LAK on r2SCAN geometries predicts that an In atom (bonded to 4 O; 3.52 Å from the defect) at an O vacancy with one H 2.5 Å away (charge +1; as H on metal; the missing O was bonded to 3 Ga; the metals nearest to the vacant site are Ga at 1.8 Å, Ga at 2.2 Å, Ga at 2.3 Å, Zn at 2.8 Å and Ga at 3.1 Å) in a-In–Ga–Zn–O with cation ratio In:Ga:Zn = 1:4:1 (remark: such values missed their lab check, which had only other elements; a learned potential made the glass) has a ¹¹⁵In quadrupolar coupling constant C_Q of -209 MHz.

HSE06 on r2SCAN geometries predicts that an In atom (neighbours O at 2.16, 2.23, 2.24, 2.27 and 2.29 Å; H at 1.86 Å; nearest metal Zn at 3.16 Å; 1.86 Å from the defect) at an O vacancy holding one H (charge +1; as H on metal; the missing O was bonded to 2 In and 2 Zn; nearest metals Zn at 2.2 Å, Zn at 2.3 Å, In at 2.3 Å, In at 2.6 Å and In at 3.0 Å) in amorphous In-Zn-O with In:Zn = 2:1 (remark: such values missed their lab check, which had only other elements; a learned potential made the glass) has a ¹¹⁵In quadrupolar coupling constant C_Q of -178 MHz and an electric-field-gradient (EFG) asymmetry η of 0.82.

LAK on r2SCAN geometries predicts that an In atom (bonded to 6 O; 3.54 Å from the defect) at an O vacancy holding one H (charge -1; as H on metal; the missing O was bonded to 3 In and 1 Zn; nearest metals In at 2.0 Å, Zn at 2.2 Å, In at 2.3 Å, In at 2.3 Å and Ga at 3.0 Å) in a-In–Ga–Zn–O with cation ratio In:Ga:Zn = 3:1:1 (remark: such values missed their lab check, which had only other elements; a learned potential made the glass; it may ionize in a larger cell; metals trap two of the electrons, and in HSE06 such forms are almost never as stable as charge +1; includes a lasting rearrangement of the glass) has a ¹¹⁵In quadrupolar coupling constant C_Q of -112 MHz.

LAK on r2SCAN geometries predicts that an In atom (bonded to 6 O; 2.64 Å from the defect) at interstitial H (charge +1; as a hydroxyl; nearest metals Ga at 2.5 Å, In at 2.6 Å, Ga at 2.7 Å, In at 2.9 Å and Ga at 2.9 Å) in a-In–Ga–Zn–O with cation ratio In:Ga:Zn = 2:3:1 (remark: such values missed their lab check, which had only other elements; a learned potential made the glass; the sign means little, as η is near 1) has a ¹¹⁵In quadrupolar coupling constant C_Q of -345 MHz.

LAK on r2SCAN geometries gives an In atom (bonded to 5 O and 1 H; to 6 O without the defect; 2.02 Å from the defect) at an O vacancy holding one H (charge +1; as H on metal; the missing O was bonded to 3 In and 1 Ga; nearest metals In at 2.2 Å, In at 2.2 Å, In at 2.2 Å, Ga at 2.3 Å and Ga at 4.0 Å) in amorphous In-Ga-O with In:Ga = 2:1 (remark: such values missed their lab check, which had only other elements; a learned potential made the glass) a ¹¹⁵In quadrupolar coupling constant C_Q of 140 MHz.

LAK on r2SCAN geometries gives an In atom (bonded to 6 O; to 5 O without the defect; 2.52 Å from the defect) at interstitial H (charge +1; as a hydroxyl; nearest metals In at 2.5 Å, In at 2.5 Å, In at 2.8 Å, In at 3.0 Å and In at 3.3 Å) in a-In–Ga–Zn–O with cation ratio In:Ga:Zn = 4:1:1 (remark: such values missed their lab check, which had only other elements; a learned potential made the glass) a ¹¹⁵In quadrupolar coupling constant C_Q of 269 MHz.

LAK on r2SCAN geometries predicts that an In atom (bonded to 5 O at 2.00 to 2.34 Å) in amorphous In-Ga-O with In:Ga = 1:1 (pristine, quenched model 6) (remark: such values missed their lab check, which had only other elements; a learned potential made the glass) has a ¹¹⁵In quadrupolar coupling constant C_Q of -301 MHz.

HSE06 on r2SCAN geometries gives an In atom (bonded to 5 O; to 6 O without the defect; 3.68 Å from the defect) at interstitial H (charge -1; as H on metal; nearest metals Zn at 1.6 Å, Zn at 1.8 Å, Zn at 2.5 Å, In at 2.9 Å and Zn at 3.3 Å) in amorphous In-Zn-O with In:Zn = 1:2 (remark: such values missed their lab check, which had only other elements; a learned potential made the glass; usually not the lowest form at this charge) a ¹¹⁵In quadrupolar coupling constant C_Q of 292 MHz.

DFT (r2SCAN) gives an In atom (bonded to 6 O; to 5 O without the defect; 3.04 Å from the defect) at an O vacancy with one H 3.1 Å away (charge -1; as H on metal; the missing O was bonded to 4 In; the metals nearest to the vacant site are In at 1.7 Å, In at 1.9 Å, In at 2.2 Å, In at 3.1 Å and In at 3.7 Å) in a-In–Ga–Zn–O with cation ratio In:Ga:Zn = 10:1:1 (remark: such values missed their lab check, which had only other elements; a learned potential made the glass; it may ionize in a larger cell; metals trap two of the electrons, and in HSE06 such forms are almost never as stable as charge +1) a ¹¹⁵In quadrupolar coupling constant C_Q of -271 MHz and an electric-field-gradient (EFG) asymmetry η of 0.67.

DFT (r2SCAN) predicts that an In atom (bonded to 6 O; 2.65 Å from the defect) at an O vacancy (charge +2; the missing O was bonded to 4 In; nearest metals In at 2.2 Å, In at 2.6 Å, In at 2.7 Å, In at 2.8 Å and In at 3.6 Å) in In2O3 with an amorphous structure (remark: such values missed their lab check, which had only other elements; a learned potential made the glass; includes a lasting rearrangement of the glass) has a ¹¹⁵In quadrupolar coupling constant C_Q of 177 MHz and an electric-field-gradient (EFG) asymmetry η of 0.65.

DFT (r2SCAN) gives an In atom (bonded to 5 O; to 6 O without the defect; 2.56 Å from the defect) at an O vacancy (charge +2; the missing O was bonded to 4 In; nearest metals In at 2.4 Å, In at 2.4 Å, In at 2.6 Å, In at 2.7 Å and In at 3.6 Å) in amorphous In-Zn-O with In:Zn = 5:1 (remark: such values missed their lab check, which had only other elements; a learned potential made the glass; the sign means little, as η is near 1) a ¹¹⁵In quadrupolar coupling constant C_Q of -208 MHz and an electric-field-gradient (EFG) asymmetry η of 0.96.

LAK on r2SCAN geometries predicts that an In atom (neighbours O at 2.07, 2.13, 2.14, 2.16 and 2.26 Å; nearest metal Zn at 3.09 Å; 3.61 Å from the defect) at interstitial H (charge +1; as a hydroxyl; nearest metals In at 2.5 Å, In at 2.6 Å, Zn at 2.6 Å, In at 2.7 Å and Zn at 2.7 Å) in a-In–Ga–Zn–O with cation ratio In:Ga:Zn = 5:1:3 (remark: such values missed their lab check, which had only other elements; a learned potential made the glass) has a ¹¹⁵In quadrupolar coupling constant C_Q of 266 MHz and an electric-field-gradient (EFG) asymmetry η of 0.79.